Simulation summary

HSE06@PBE gives a 2D form of monoclinic ordered Cd₀.₅Zn₀.₅Br₂ (space group C2/m, monoclinic) (2L) an IP of 7.82 eV.